formula & symmetry & system & functional & remark & result \\
\hline
PbZnSnSe$_{4}$ (lead zinc tin selenide) & I-4, no. 82 & -2% uniaxial deformation along [001] & PET-OMAD-S (machine-learned potential) & - & E$_{strain}$ 0.811 meV/atom; uniaxial stress (tension positive) -0.298 GPa \\
LiInO$_{2}$ (lithium indium oxide) & P4/nmm, no. 129 & (001) biaxial strain, ε$_{∥}$ = +1.5%, ε$_{⊥}$ = 0 & PBE+D3(BJ) & - & E$_{strain}$ 2.887 meV/atom; avg. in-plane stress (+ = tension) 3.031 GPa \\
Nb-W-Co compound NbWCo$_{6}$ & P-6m2, no. 187 & (0001) in-plane biaxial strain of -1.2% & MACE-MPA-0 (machine-learned potential) & - & E$_{strain}$ 5.336 meV/atom; avg. in-plane stress (+ = tension) -6.107 GPa \\
SrSnO$_{3}$ (strontium tin oxide) & R-3, no. 148 & -3% uniaxial deformation along [0001] & rigid-ion Morse (force field) & - & E$_{strain}$ 5.126 meV/atom; uniaxial stress (tension positive) -3.644 GPa \\
Al$_{4}$S$_{3}$Se$_{3}$ & P2/m, no. 10 & -1.5% uniaxial deformation along [100] & MACE-MPA-0+D3(BJ) (machine-learned potential) & - & E$_{strain}$ 1.665 meV/atom; uniaxial stress (tension positive) -1.818 GPa \\
R8 Si & R-3, no. 148 & (0001) in-plane biaxial strain of +2% & PET-MAD-S 1.6 (machine-learned potential) & - & E$_{strain}$ 8.493 meV/atom; avg. in-plane stress (+ = tension) 3.673 GPa \\
C54-TiSi$_{2}$ & - & -1% uniaxial deformation along [010] & PET-OMat-S (machine-learned potential) & - & E$_{strain}$ 1.275 meV/atom; uniaxial stress (tension positive) -2.808 GPa \\
Fe-Pt-Ni compound Fe$_{3}$PtNi$_{2}$ & C2/m, no. 12 & (001) in-plane biaxial strain of +1% & PET-OMat-S (machine-learned potential) & - & E$_{strain}$ 2.016 meV/atom; avg. in-plane stress (+ = tension) 2.635 GPa \\
AuScSe$_{2}$ (gold scandium selenide) & P3m1, no. 156 & (11-20) in-plane biaxial strain of -1.2% & PET-OMAD-S (machine-learned potential) & - & E$_{strain}$ 0.720 meV/atom; avg. in-plane stress (+ = tension) -0.385 GPa \\
Ge$_{9}$SnSi$_{2}$ & Cm, no. 8 & +4.5% uniaxial deformation along [010] & optB88-vdW & - & E$_{strain}$ 15.50 meV/atom; uniaxial stress (tension positive) 4.298 GPa \\
GaIn$_{3}$Se$_{3}$S & - & isolated sheet, biaxial strain ε$_{∥}$ = +1.2% & DFT (LDA) & - & E$_{strain}$ 2.180 meV/atom; mean in-plane 2D stress (positive = tensile) 0.943 N/m \\
Nb & Im-3m & -1% biaxial strain in the (001) plane & MEAM (force field) & - & E$_{strain}$ 2.556 meV/atom; avg. in-plane stress (+ = tension) -2.271 GPa \\
Ga$_{2}$AlP$_{3}$ (gallium aluminum phosphide) & P3m1, no. 156 & (11-20) in-plane biaxial strain of -1% & GFN1-xTB (tight binding) & - & E$_{strain}$ 1.940 meV/atom; avg. in-plane stress (+ = tension) -1.425 GPa \\
KCuH$_{3}$ (potassium copper hydride) & I4/mcm, no. 140 & -1.2% uniaxial deformation along [110] & DFT (PBEsol) & doubtful: the cells may differ in a second way, such as a distortion that only some of them made, so their differences needn't come from the stated change & E$_{strain}$ -0.337 meV/atom; uniaxial stress (tension positive) 0.101 GPa \\
HgZnSeTe & R3m & +2.4% biaxial strain in the (0001) plane, other dimensions held & DFT (PBE) & - & E$_{strain}$ 10.09 meV/atom; avg. in-plane stress (+ = tension) 2.123 GPa \\
MgCd$_{4}$Te$_{5}$ (magnesium cadmium telluride) & Imm2, no. 44 & (010) in-plane biaxial strain of +3.6% & DFT (PBE) & doubtful & E$_{strain}$ 16.20 meV/atom \\
Pt-Au compound Pt$_{4}$Au$_{3}$ & R3m, no. 160 & under uniaxial strain of +3% in the [0001] direction, other dimensions fixed & DFT (LDA) & doubtful & E$_{strain}$ 12.69 meV/atom \\
Fe2Ni & I4/mmm & +1.6% biaxial strain in the (001) plane & MACE-MPA-0 (machine-learned potential) & - & E$_{strain}$ 3.435 meV/atom; avg. in-plane stress (+ = tension) 2.763 GPa \\
Mg$_{2}$CdHg$_{3}$O$_{6}$ (magnesium cadmium mercury oxide) & R3, no. 146 & (0001) in-plane biaxial strain of -1% & CHGNet 0.3.0 (machine-learned potential) & - & E$_{strain}$ 0.728 meV/atom; avg. in-plane stress (+ = tension) -0.673 GPa \\
Ga$_{3}$AlAs$_{4}$ (gallium aluminum arsenide) & Cm, no. 8 & +3% uniaxial deformation along [001] & GFN1-xTB (tight binding) & - & E$_{strain}$ 4.168 meV/atom; uniaxial stress (tension positive) 1.955 GPa \\
In$_{6}$GaAlN$_{8}$ (indium gallium aluminum nitride) & Pm, no. 6 & (001) biaxial strain, ε$_{∥}$ = -1.5%, ε$_{⊥}$ = 0 & GFN1-xTB (tight binding) & - & E$_{strain}$ 4.420 meV/atom; avg. in-plane stress (+ = tension) -2.920 GPa \\
GeBi$_{2}$Sb$_{2}$Te$_{7}$ & P-3m1, no. 164 & (0001) in-plane biaxial strain of +2% & DFT (LDA) & - & E$_{strain}$ 5.824 meV/atom; avg. in-plane stress (+ = tension) 1.467 GPa \\
Nb$_{3}$WS$_{7}$Se & P3m1, no. 156 & (0001) in-plane biaxial strain of -0.5% & PBE+D3(BJ) & - & E$_{strain}$ 0.898 meV/atom; avg. in-plane stress (+ = tension) -1.252 GPa \\
Y-Sc-Pb compound YScPb & I4/mmm, no. 139 & (001) in-plane biaxial strain of -0.75% & PET-OMAD-S (machine-learned potential) & - & E$_{strain}$ 1.074 meV/atom; avg. in-plane stress (+ = tension) -0.886 GPa \\
gamma-Nb$_{4}$N$_{3}$ & - & (001) in-plane biaxial strain of +1% & MACE-MPA-0 (machine-learned potential) & - & E$_{strain}$ 4.565 meV/atom; avg. in-plane stress (+ = tension) 5.904 GPa \\
Ca2SrTi3O9 & Amm2 & -3% uniaxial strain along [100] & PET-MAD-S 1.6 (machine-learned potential) & - & E$_{strain}$ 8.285 meV/atom; uniaxial stress (tension positive) -7.352 GPa \\
Rb$_{2}$SnF$_{6}$ (rubidium tin fluoride) & P-3, no. 147 & sheared by +5.4% between the [0001] and [1-100] axes & DFT (PBE) & - & E$_{strain}$ 1.132 meV/atom; shear stress 0.361 GPa \\
Sc$_{4}$InN$_{5}$ (scandium indium nitride) & R-3m, no. 166 & (0001) in-plane biaxial strain of +0.8% & DFT (PBEsol) & - & E$_{strain}$ 2.119 meV/atom; avg. in-plane stress (+ = tension) 3.725 GPa \\
GaAlN$_{2}$ (gallium aluminum nitride) & P3m1, no. 156 & (11-20) in-plane biaxial strain of -1% & DFT (PBE) & - & E$_{strain}$ 2.981 meV/atom; avg. in-plane stress (+ = tension) -3.827 GPa \\
PbGeO$_{3}$ & Cm, no. 8 & -1% uniaxial deformation along [100] & DFT (PBE) & - & E$_{strain}$ 0.131 meV/atom; uniaxial stress (tension positive) -0.255 GPa \\
ZrHfS$_{2}$Se$_{2}$ & P-3m1, no. 164 & +3% uniaxial deformation along [1-100] & MACE-MPA-0+D3(BJ) (machine-learned potential) & - & E$_{strain}$ 7.515 meV/atom; uniaxial stress (tension positive) 3.354 GPa \\
Fe-Co-Pt compound Fe$_{4}$CoPt$_{3}$ & I4/mmm, no. 139 & (001) in-plane biaxial strain of -1.2% & DFT (PBE) & doubtful & E$_{strain}$ 3.117 meV/atom \\